First-principles data

O-substituted AlN (P63mc, N-site dopant fraction 2.78%, dopant concentration 1.3×10²¹ cm⁻³), periodically doped with neutral impurities, r2SCAN cell parameters from before doping by r2SCAN (remark: not checked against measurements; rough, as the carriers share unlike valleys) → mean normal strain (ε<sub>xx</sub> + ε<sub>yy</sub> + ε<sub>zz</sub>)/3 on freeing the cell 0.184 %, lattice strain Δc/c₀ at zero stress 0.286 %, relative linear expansion perpendicular to c expected on cell optimization 0.132 %, doping-induced linear strain coefficient β (ε = βN) 1.38 Å3, computed bandgap shift caused solely by the dopants' lattice strain -0.042 eV
rutile GeO<sub>2</sub> (P42/mnm) with Sn at 4.17% of the Ge positions and a dopant density of 1.5 × 10²¹ /cm³, periodically doped with neutral impurities, r2SCAN cell parameters from before doping by r2SCAN (remark: not checked against measurements) → mean normal strain (ε<sub>xx</sub> + ε<sub>yy</sub> + ε<sub>zz</sub>)/3 on freeing the cell 0.416 %, lattice strain Δc/c₀ at zero stress 0.505 %, relative linear expansion perpendicular to c expected on cell optimization 0.371 %, doping-induced linear strain coefficient β (ε = βN) 2.79 Å3, computed bandgap shift caused solely by the dopants' lattice strain -0.177 eV
yttrium-doped P6₃mc ZnO with 1.39% substitution on the zinc sublattice (5.9×10²⁰ dopant atoms/cm³), periodically doped with neutral impurities, r2SCAN cell parameters from before doping by r2SCAN (remark: not checked against measurements) → mean normal strain (ε<sub>xx</sub> + ε<sub>yy</sub> + ε<sub>zz</sub>)/3 on freeing the cell 0.247 %, lattice strain Δc/c₀ at zero stress 0.124 %, relative linear expansion perpendicular to c expected on cell optimization 0.308 %, doping-induced linear strain coefficient β (ε = βN) 4.19 Å3, computed bandgap shift caused solely by the dopants' lattice strain -0.009 eV
Te-doped β-Ga<sub>2</sub>O<sub>3</sub> (C2/m, 4.17% of Ga sites substituted, 1.6×10²¹ cm⁻³), ordered neutral dopant array, site with 6 oxygen neighbours, undoped r2SCAN cell, site symmetry m by r2SCAN (remark: not checked against measurements; another form is close in energy, and other methods may prefer it) → mean normal strain (ε<sub>xx</sub> + ε<sub>yy</sub> + ε<sub>zz</sub>)/3 on freeing the cell 0.833 %, strain along the a lattice vector with the cell unconstrained 0.787 %, lattice strain along b if the cell were freed 1.430 %, dopant-induced linear strain perpendicular to a and b, cell relaxed 0.283 %, doping-induced linear strain coefficient β (ε = βN) 5.25 Å3, computed bandgap shift caused solely by the dopants' lattice strain -0.193 eV
α-Ga2O3 (R-3c) with Ge on 6.25% of the Ga sites (2.6×10²¹ cm⁻³), periodic array of neutral dopants, at the undoped r2SCAN lattice by r2SCAN (remark: not checked against measurements) → mean normal strain (ε<sub>xx</sub> + ε<sub>yy</sub> + ε<sub>zz</sub>)/3 on freeing the cell 0.427 %, lattice strain Δc/c₀ at zero stress 0.378 %, relative linear expansion perpendicular to c expected on cell optimization 0.452 %, doping-induced linear strain coefficient β (ε = βN) 1.65 Å3, computed bandgap shift caused solely by the dopants' lattice strain -0.145 eV
F-43m AlSb with [Mg_Al] = 1.1×10²¹ cm⁻³ (6.25% of Al sites), r2SCAN+rVV10-optimized lattice of the undoped material, ordered uncharged dopants by r2SCAN (remark: not checked against measurements) → mean normal strain (ε<sub>xx</sub> + ε<sub>yy</sub> + ε<sub>zz</sub>)/3 on freeing the cell 0.247 %, doping-induced linear strain coefficient β (ε = βN) 2.31 Å3, computed bandgap shift caused solely by the dopants' lattice strain 0.010 eV
Mo-substituted ZnO (P63mc, Zn-site dopant fraction 6.25%, dopant concentration 2.6×10²¹ cm⁻³), periodic array of neutral dopants, at the undoped r2SCAN lattice, site symmetry m by r2SCAN (remark: not checked against measurements; another form is close in energy, and other methods may prefer it) → mean normal strain (ε<sub>xx</sub> + ε<sub>yy</sub> + ε<sub>zz</sub>)/3 on freeing the cell 0.561 %, lattice strain Δc/c₀ at zero stress -1.238 %, relative linear expansion perpendicular to c expected on cell optimization 1.461 %, doping-induced linear strain coefficient β (ε = βN) 2.12 Å3, computed bandgap shift caused solely by the dopants' lattice strain 0.008 eV
AlN (P63mc) with As on 2.78% of the N sites (1.3×10²¹ cm⁻³), periodic array of neutral dopants, at the undoped r2SCAN lattice by r2SCAN (remark: not checked against measurements) → mean normal strain (ε<sub>xx</sub> + ε<sub>yy</sub> + ε<sub>zz</sub>)/3 on freeing the cell 0.812 %, lattice strain Δc/c₀ at zero stress 0.817 %, relative linear expansion perpendicular to c expected on cell optimization 0.810 %, doping-induced linear strain coefficient β (ε = βN) 6.09 Å3, computed bandgap shift caused solely by the dopants' lattice strain -0.223 eV
Fd-3m diamond containing 2.8×10²¹ cm⁻³ of substitutional Al (1.56% of all C sites), periodically doped with neutral impurities, r2SCAN cell parameters from before doping by r2SCAN → mean normal strain (ε<sub>xx</sub> + ε<sub>yy</sub> + ε<sub>zz</sub>)/3 on freeing the cell 0.944 %, doping-induced linear strain coefficient β (ε = βN) 3.41 Å3
F-43m BP with [Mg_B] = 2.7×10²¹ cm⁻³ (6.25% of B sites), periodically doped with neutral impurities, r2SCAN cell parameters from before doping by r2SCAN (remark: not checked against measurements) → mean normal strain (ε<sub>xx</sub> + ε<sub>yy</sub> + ε<sub>zz</sub>)/3 on freeing the cell 1.638 %, doping-induced linear strain coefficient β (ε = βN) 6.11 Å3, computed bandgap shift caused solely by the dopants' lattice strain 0.068 eV
MgZnO2 (Pmc21) with Nb on 12.5% of the Zn sites (2.6×10²¹ cm⁻³), ordered alloy, periodic array of neutral dopants, at the undoped r2SCAN lattice, site symmetry m by r2SCAN (remark: not checked against measurements; the host is distorted throughout the cell; another form is close in energy, and other methods may prefer it) → mean normal strain (ε<sub>xx</sub> + ε<sub>yy</sub> + ε<sub>zz</sub>)/3 on freeing the cell 1.096 %, strain along the a lattice vector with the cell unconstrained -0.307 %, lattice strain along b if the cell were freed 0.220 %, lattice strain Δc/c₀ at zero stress 3.377 %, doping-induced linear strain coefficient β (ε = βN) 4.14 Å3, computed bandgap shift caused solely by the dopants' lattice strain -0.155 eV
SiGe (F-43m) with N on 0.926% of the Ge sites (2.2×10²⁰ cm⁻³), ordered alloy, periodic array of neutral dopants, at the undoped r2SCAN lattice, site symmetry 3m by r2SCAN (remark: not checked against measurements) → mean normal strain (ε<sub>xx</sub> + ε<sub>yy</sub> + ε<sub>zz</sub>)/3 on freeing the cell -0.148 %, doping-induced linear strain coefficient β (ε = βN) -6.82 Å3, computed bandgap shift caused solely by the dopants' lattice strain -0.007 eV
GaSb (F-43m) with Sc on 3.12% of the Ga sites (5.5×10²⁰ cm⁻³), periodic array of neutral dopants, at the undoped r2SCAN+rVV10 lattice by r2SCAN → mean normal strain (ε<sub>xx</sub> + ε<sub>yy</sub> + ε<sub>zz</sub>)/3 on freeing the cell 0.281 %, doping-induced linear strain coefficient β (ε = βN) 5.12 Å3
Si3Ge (P-4m2) with N on 1.56% of the Ge sites (1.9×10²⁰ cm⁻³), ordered alloy, periodic array of neutral dopants, at the undoped r2SCAN lattice, site symmetry m by r2SCAN (remark: not checked against measurements; another form is close in energy, and other methods may prefer it) → mean normal strain (ε<sub>xx</sub> + ε<sub>yy</sub> + ε<sub>zz</sub>)/3 on freeing the cell -0.133 %, lattice strain Δc/c₀ at zero stress -0.122 %, relative linear expansion perpendicular to c expected on cell optimization -0.138 %, doping-induced linear strain coefficient β (ε = βN) -7.04 Å3, computed bandgap shift caused solely by the dopants' lattice strain -0.010 eV
Bi-substituted ZnO (P63mc, Zn-site dopant fraction 2.78%, dopant concentration 1.2×10²¹ cm⁻³), periodically doped with neutral impurities, r2SCAN cell parameters from before doping by r2SCAN (remark: not checked against measurements) → mean normal strain (ε<sub>xx</sub> + ε<sub>yy</sub> + ε<sub>zz</sub>)/3 on freeing the cell 0.640 %, lattice strain Δc/c₀ at zero stress 0.796 %, relative linear expansion perpendicular to c expected on cell optimization 0.561 %, doping-induced linear strain coefficient β (ε = βN) 5.44 Å3, computed bandgap shift caused solely by the dopants' lattice strain -0.031 eV
wurtzite CdS (P63mc) with I on 6.25% of the S sites (1.2×10²¹ cm⁻³), periodic array of neutral dopants, at the undoped r2SCAN+rVV10 lattice by r2SCAN (remark: not checked against measurements) → mean normal strain (ε<sub>xx</sub> + ε<sub>yy</sub> + ε<sub>zz</sub>)/3 on freeing the cell 1.138 %, lattice strain Δc/c₀ at zero stress 1.518 %, relative linear expansion perpendicular to c expected on cell optimization 0.948 %, doping-induced linear strain coefficient β (ε = βN) 9.12 Å3, computed bandgap shift caused solely by the dopants' lattice strain -0.095 eV